Computed values

r2SCAN meta-GGA predicts that YbMg (Pm-3m) has a net magnetization of 0.00 μ_B/atom. DFT (PBE) predicts that monoclinic FeTiS2 (P21/m) has an incompressibility of 86 GPa.